Simulation summary

compound	system	theory	remark	result
amorphous In-Zn oxide (In:Zn = 2:1)	O atom (bonded to 3 In and 1 Zn at 2.18 to 2.28 Å), defect-free, quenched sample 5	HSE06 on r2SCAN geometries	such values missed their lab check; a learned potential made the glass	¹⁷O C_Q 2.85 MHz
indium gallium oxide (amorphous, 1 In per 5 Ga)	O atom (bonded to 4 Ga at 1.89 to 2.28 Å), defect-free, quenched sample 4	r²SCAN	such values missed their lab check; a learned potential made the glass	¹⁷O C_Q -3.31 MHz; EFG asymmetry parameter η 0.85
non-crystalline In–Ga–Zn oxide with [In]:[Ga]:[Zn] = 2:1:3	O atom (bonded to 4 In; 2.90 Å from the defect) at interstitial H (charge -1; as H on metal; nearest metals Zn at 1.7 Å, In at 1.8 Å, Zn at 2.7 Å, Zn at 2.8 Å and Zn at 3.0 Å)	LAK on r2SCAN geometries	such values missed their lab check; a learned potential made the glass; usually not the lowest form at this charge; includes a lasting rearrangement of the glass	¹⁷O C_Q 1.73 MHz
non-crystalline In–Ga–Zn oxide with [In]:[Ga]:[Zn] = 1:1:2	O atom (bonded to 1 In and 3 Zn; 2.62 Å from the defect) at an O vacancy with one H 2.1 Å away (charge -1; as H on metal; the missing O was bonded to 2 Ga and 1 Zn; the metals nearest to the vacant site are Ga at 1.4 Å, Ga at 1.4 Å, Zn at 2.1 Å, In at 3.1 Å and Zn at 3.1 Å)	HSE06 on r2SCAN geometries	such values missed their lab check; a learned potential made the glass; metals trap two of the electrons, and in HSE06 such forms are almost never as stable as charge +1	¹⁷O C_Q 2.06 MHz
non-crystalline In–Ga–Zn oxide with [In]:[Ga]:[Zn] = 4:1:1	O atom (bonded to 3 In; 2.83 Å from the defect) at an O vacancy (charge 0; the missing O was bonded to 2 In and 1 Ga; nearest metals In at 1.3 Å, In at 1.9 Å, Ga at 2.6 Å, Zn at 3.1 Å and In at 3.9 Å)	r²SCAN	such values missed their lab check; a learned potential made the glass	¹⁷O C_Q 4.79 MHz; EFG asymmetry parameter η 0.60
non-crystalline In–Ga–Zn oxide with [In]:[Ga]:[Zn] = 2:3:1	O atom (bonded to 1 In, 2 Ga and 1 Zn; 2.51 Å from the defect) at an O vacancy holding one H (charge -1; as H on metal; the missing O was bonded to 2 In, 1 Ga and 1 Zn; nearest metals In at 1.7 Å, Zn at 2.2 Å, Ga at 2.3 Å, In at 3.1 Å and Ga at 3.4 Å)	LAK on r2SCAN geometries	such values missed their lab check; a learned potential made the glass; it may ionize in a larger cell; metals trap two of the electrons, and in HSE06 such forms are almost never as stable as charge +1	¹⁷O C_Q 2.06 MHz
non-crystalline In–Ga–Zn oxide with [In]:[Ga]:[Zn] = 2:1:2	O atom (bonded to 3 In and 1 Ga at 1.91 to 2.21 Å), defect-free, quenched sample 7	HSE06 on r2SCAN geometries	such values missed their lab check; a learned potential made the glass	¹⁷O C_Q 1.09 MHz
non-crystalline In–Ga–Zn oxide with [In]:[Ga]:[Zn] = 5:1:6	O atom (bonded to 3 In at 2.03 to 2.24 Å), defect-free, quenched sample 6	HSE06 on r2SCAN geometries	such values missed their lab check; a learned potential made the glass	¹⁷O C_Q 4.83 MHz
non-crystalline In–Ga–Zn oxide with [In]:[Ga]:[Zn] = 1:2:1	O atom (bonded to 2 In, 1 Ga and 1 Zn; 2.66 Å from the defect) at an O vacancy (charge +2; the missing O was bonded to 1 In and 2 Ga; nearest metals In at 2.4 Å, Ga at 2.4 Å, Zn at 2.7 Å, Zn at 2.8 Å and Zn at 3.0 Å)	r²SCAN	such values missed their lab check; a learned potential made the glass	¹⁷O C_Q 2.60 MHz; EFG asymmetry parameter η 0.63
indium gallium oxide (amorphous, 2 In per 1 Ga)	O atom (bonded to 2 In and 1 Ga; 3.49 Å from the defect) at an O vacancy (charge 0; the missing O was bonded to 4 In; nearest metals In at 1.8 Å, In at 2.1 Å, In at 2.3 Å, In at 2.7 Å and Ga at 3.7 Å)	r²SCAN	such values missed their lab check; a learned potential made the glass	¹⁷O C_Q 3.39 MHz; EFG asymmetry parameter η 0.73
amorphous In-Zn oxide (In:Zn = 1:2)	O atom (bonded to 2 In and 2 Zn; 2.78 Å from the defect) at an O vacancy holding one H (charge -1; as H on metal; the missing O was bonded to 2 In and 2 Zn; nearest metals In at 1.9 Å, Zn at 2.1 Å, Zn at 2.1 Å, In at 2.2 Å and Zn at 3.5 Å)	LAK on r2SCAN geometries	such values missed their lab check; a learned potential made the glass; it may ionize in a larger cell; metals trap two of the electrons, and in HSE06 such forms are almost never as stable as charge +1	¹⁷O C_Q 3.72 MHz
gallium zinc oxide (amorphous, 2 Ga per 1 Zn)	O atom (bonded to 2 Ga and 1 Zn; 3.15 Å from the defect) at an O vacancy holding one H (charge -1; as H on metal; the missing O was bonded to 3 Ga; nearest metals Ga at 1.2 Å, Ga at 1.8 Å, Ga at 2.8 Å, Ga at 2.9 Å and Zn at 3.5 Å)	HSE06 on r2SCAN geometries	such values missed their lab check; a learned potential made the glass; metals trap two of the electrons	¹⁷O C_Q 5.66 MHz
non-crystalline In–Ga–Zn oxide with [In]:[Ga]:[Zn] = 1:4:1	O atom (bonded to 1 In and 2 Ga; 3.86 Å from the defect) at interstitial H (charge +1; as a hydroxyl; nearest metals Ga at 2.4 Å, Ga at 2.4 Å, Ga at 2.7 Å, In at 3.1 Å and Ga at 3.1 Å)	r²SCAN	such values missed their lab check; a learned potential made the glass	¹⁷O C_Q 4.94 MHz; EFG asymmetry parameter η 0.48
gallium zinc oxide (amorphous, 1 Ga per 1 Zn)	O atom (bonded to 2 Ga and 2 Zn; 3.87 Å from the defect) at interstitial H (charge +1; as a hydroxyl; nearest metals Ga at 2.4 Å, Zn at 2.5 Å, Ga at 2.6 Å, Zn at 3.1 Å and Zn at 3.1 Å)	HSE06 on r2SCAN geometries	such values missed their lab check; a learned potential made the glass; includes a lasting rearrangement of the glass	¹⁷O C_Q 3.62 MHz
amorphous Ga-Zn oxide (Ga:Zn = 1:5)	O atom (bonded to 1 Ga and 2 Zn; to 1 Ga and 3 Zn without the defect; 3.72 Å from the defect) at interstitial H (charge +1; as a hydroxyl; nearest metals Zn at 2.3 Å, Zn at 2.3 Å, Zn at 2.4 Å, Zn at 2.6 Å and Zn at 2.9 Å)	r²SCAN	such values missed their lab check; a learned potential made the glass	¹⁷O C_Q 4.29 MHz; EFG asymmetry parameter η 0.52
indium zinc oxide (amorphous, 1 In per 5 Zn)	O atom (bonded to 1 In and 3 Zn; 2.75 Å from the defect) (the lower in coupling of 2 such) at an O vacancy holding two H (charge 0; as two H on metals; the missing O was bonded to 4 Zn; nearest metals Zn at 1.9 Å, Zn at 1.9 Å, Zn at 2.3 Å, Zn at 2.4 Å and Zn at 3.1 Å)	LAK on r2SCAN geometries	such values missed their lab check; a learned potential made the glass	¹⁷O C_Q -2.28 MHz
gallium zinc oxide (amorphous, 1 Ga per 2 Zn)	O atom (bonded to 1 Ga and 2 Zn; 2.79 Å from the defect) at an O vacancy holding two H (charge 0; as two H on metals; the missing O was bonded to 1 Ga and 3 Zn; nearest metals Ga at 1.8 Å, Zn at 2.1 Å, Zn at 2.2 Å, Zn at 3.1 Å and Zn at 3.2 Å)	r²SCAN	such values missed their lab check; a learned potential made the glass; includes a lasting rearrangement of the glass	¹⁷O C_Q 5.63 MHz; EFG asymmetry parameter η 0.40
non-crystalline In–Ga–Zn oxide with [In]:[Ga]:[Zn] = 2:1:1	O atom (bonded to 2 In and 2 Zn at 1.99 to 2.21 Å), defect-free, quenched sample 8	r²SCAN	such values missed their lab check; a learned potential made the glass	¹⁷O C_Q -2.23 MHz; EFG asymmetry parameter η 0.72
amorphous Ga2O3	O atom (bonded to 3 Ga; 3.23 Å from the defect) at interstitial H (charge -1; as H on metal; nearest metals Ga at 1.6 Å, Ga at 1.9 Å, Ga at 2.9 Å, Ga at 3.0 Å and Ga at 3.4 Å)	r²SCAN	such values missed their lab check; a learned potential made the glass; usually not the lowest form at this charge; includes a lasting rearrangement of the glass	¹⁷O C_Q 4.21 MHz; EFG asymmetry parameter η 0.66
amorphous In-Ga-Zn oxide (In:Ga:Zn = 1:3:2)	O atom (bonded to 1 In, 1 Ga and 2 Zn at 1.86 to 2.20 Å), defect-free, quenched sample 6	HSE06 on r2SCAN geometries	such values missed their lab check; a learned potential made the glass	¹⁷O C_Q 4.50 MHz
indium gallium oxide (amorphous, 1 In per 2 Ga)	O atom (bonded to 3 Ga at 1.86 to 1.97 Å), defect-free, quenched sample 6	HSE06 on r2SCAN geometries	such values missed their lab check; a learned potential made the glass	¹⁷O C_Q 5.65 MHz
non-crystalline In–Ga–Zn oxide with [In]:[Ga]:[Zn] = 1:3:6	O atom (bonded to 1 Ga and 2 Zn; 1.96 Å from the defect) at interstitial H (charge -1; as a hydroxyl; nearest metals Zn at 2.2 Å, Zn at 2.4 Å, Ga at 2.4 Å, Zn at 2.7 Å and Zn at 2.8 Å)	r²SCAN	such values missed their lab check; a learned potential made the glass; metals trap two of the electrons, and in HSE06 such forms are almost never as stable as charge +1; includes a lasting rearrangement of the glass	¹⁷O C_Q -3.60 MHz; EFG asymmetry parameter η 0.69
amorphous In-Ga-Zn oxide (In:Ga:Zn = 10:1:1)	O atom (bonded to 4 In; 3.57 Å from the defect) at an O vacancy (charge 0; the missing O was bonded to 3 In and 1 Ga; nearest metals Ga at 1.5 Å, In at 2.2 Å, In at 2.2 Å, In at 2.8 Å and In at 3.6 Å)	HSE06 on r2SCAN geometries	such values missed their lab check; a learned potential made the glass; the structure isn't a minimum in HSE06; includes a lasting rearrangement of the glass; the sign means little, as η is near 1	¹⁷O C_Q -0.54 MHz
indium gallium oxide (amorphous, 3 In per 1 Ga)	O atom (bonded to 2 In and 1 Ga; 2.84 Å from the defect) at an O vacancy (charge +2; the missing O was bonded to 2 In and 1 Ga; nearest metals In at 2.3 Å, Ga at 2.3 Å, In at 2.4 Å, Ga at 3.2 Å and In at 3.4 Å)	LAK on r2SCAN geometries	such values missed their lab check; a learned potential made the glass; includes a lasting rearrangement of the glass	¹⁷O C_Q 5.70 MHz
amorphous In-Zn oxide (In:Zn = 1:1)	O atom (bonded to 4 In; 3.99 Å from the defect) at interstitial H (charge -1; as a hydroxyl; nearest metals Zn at 2.5 Å, Zn at 2.5 Å, In at 2.6 Å, In at 2.9 Å and In at 3.1 Å)	r²SCAN	such values missed their lab check; a learned potential made the glass; it may ionize in a larger cell; metals trap two of the electrons, and in HSE06 such forms are almost never as stable as charge +1; includes a lasting rearrangement of the glass; the sign means little, as η is near 1	¹⁷O C_Q -3.19 MHz; EFG asymmetry parameter η 0.90
low-density amorphous InGaZnO4 (5.24 g/cm³)	O atom (bonded to 1 In and 2 Ga; 3.66 Å from the defect) at an O vacancy holding one H (charge -1; as H on metal; the missing O was bonded to 2 In and 1 Zn; nearest metals In at 1.5 Å, In at 1.8 Å, Zn at 2.1 Å, Ga at 3.3 Å and Zn at 3.5 Å)	r²SCAN	such values missed their lab check; a learned potential made the glass; it may ionize in a larger cell; metals trap two of the electrons, and in HSE06 such forms are almost never as stable as charge +1	¹⁷O C_Q 3.65 MHz; EFG asymmetry parameter η 0.24
non-crystalline In–Ga–Zn oxide with [In]:[Ga]:[Zn] = 3:2:1	O atom (bonded to 2 In and 2 Ga; 3.33 Å from the defect) at an O vacancy (charge +2; the missing O was bonded to 1 In, 2 Ga and 1 Zn; nearest metals In at 2.3 Å, Zn at 2.4 Å, Ga at 2.6 Å, Ga at 2.7 Å and Ga at 3.1 Å)	HSE06 on r2SCAN geometries	such values missed their lab check; a learned potential made the glass; the sign means little, as η is near 1	¹⁷O C_Q 3.82 MHz
amorphous In2O3	O atom (bonded to 3 In; to 4 In without the defect; 1.72 Å from the defect) at an O vacancy holding two H (charge +2; as one H on metal and a hydroxyl; the missing O was bonded to 4 In; nearest metals In at 2.0 Å, In at 2.3 Å, In at 2.4 Å, In at 2.9 Å and In at 4.0 Å)	HSE06 on r2SCAN geometries	such values missed their lab check; a learned potential made the glass	¹⁷O C_Q 4.48 MHz
non-crystalline In–Ga–Zn oxide with [In]:[Ga]:[Zn] = 3:1:1	O atom (bonded to 3 In and 1 Ga at 1.89 to 2.35 Å), defect-free, quenched sample 7	r²SCAN	such values missed their lab check; a learned potential made the glass	¹⁷O C_Q -1.97 MHz; EFG asymmetry parameter η 0.55